{"compound": "AlAsInSb (100) surface", "space_group": "Pmn2₁, no. 31", "system": "10.8 Å thick film", "method": "HSE12", "remark": "doubtful: it includes the strain energy of another functional's geometry", "γ_surf [J/m²]": 0.53}
{"compound": "Pd₃Ta (101̄0) surface", "space_group": "P6₃/mmc, no. 194", "system": "14.2 Å thick film", "method": "GGA-PBEsol", "γ_surf [J/m²]": 1.99}
{"compound": "CaNi₂Sb₂Zr (112̄0) surface", "space_group": "R3m, no. 160", "system": "6.5 Å thick film", "method": "SevenNet-l3i5 (machine-learned potential)", "γ_surf [J/m²]": 1.03}
{"compound": "O₆ThTiZr (010) surface", "space_group": "Cm, no. 8", "system": "5.8 Å thick film", "method": "r²SCAN", "γ_surf [J/m²]": 1.12}
{"compound": "HgS₂Zr (112̄0) surface", "space_group": "R3̄m, no. 166", "system": "5.4 Å thick film", "method": "BLYP", "remark": "doubtful: it includes the strain energy of another functional's geometry", "γ_surf [J/m²]": 0.59}
{"compound": "Cl₆CsI (112̄0) surface", "space_group": "R3̄m, no. 166", "system": "20.0 Å thick film", "method": "r²SCAN+SOC", "remark": "doubtful: it includes the strain energy of another functional's geometry", "γ_surf [J/m²]": 0.03}
{"compound": "Bi₂MgNi₂Zr (110) surface", "space_group": "I4̄2d, no. 122", "system": "4.4 Å thick film", "method": "GGA-PBEsol", "γ_surf [J/m²]": 1.18}
{"compound": "Ag₃GeMg₄ (112̄0) surface", "space_group": "R3̄m, no. 166", "system": "11.6 Å thick film", "method": "HSE12s", "remark": "doubtful: it includes the strain energy of another functional's geometry", "γ_surf [J/m²]": 0.73}
{"compound": "CSScY (112̄0) surface", "space_group": "P6₃mc, no. 186", "system": "5.3 Å thick film", "method": "GGA-PBEsol", "γ_surf [J/m²]": 1.77}
{"compound": "NbAu4", "space_group": "I4/mmm", "system": "(001) surface, 10.2 Å film", "method": "rev-vdW-DF2", "remark": "doubtful: it includes the strain energy of another functional's geometry", "γ_surf [J/m²]": 1.12}
{"compound": "Pb4SnS5", "space_group": "C2/m", "system": "(110) surface, 7.8 Å film", "method": "r²SCAN+rVV10+SOC", "remark": "doubtful: it includes the strain energy of another functional's geometry", "γ_surf [J/m²]": 0.47}
{"compound": "Cu₃Ga₂Sc (101̄0) surface", "space_group": "P6₃/mmc, no. 194", "system": "10.7 Å thick film", "method": "DFT-LDA", "remark": "doubtful: it includes the strain energy of another functional's geometry", "γ_surf [J/m²]": 1.75}
{"compound": "Co₅Ni₂ (001) surface", "space_group": "C2/m, no. 12", "system": "10.8 Å thick film", "method": "PET-OMat-S (machine-learned potential)", "γ_surf [J/m²]": 2.58}
{"compound": "FeB-type HfSi (001) surface", "system": "10.4 Å thick film", "method": "optB86b-vdW", "remark": "doubtful: it includes the strain energy of another functional's geometry", "γ_surf [J/m²]": 2.62}
{"compound": "CdZn2S2Te", "space_group": "P3m1", "system": "(11-20) surface, 4.1 Å film", "method": "SG4", "remark": "doubtful: it includes the strain energy of another functional's geometry", "γ_surf [J/m²]": 0.24}
{"compound": "CaGe₆Ni₄ (100) surface", "space_group": "I4̄2m, no. 121", "system": "9.4 Å thick film", "method": "r²SCAN", "γ_surf [J/m²]": 1.15}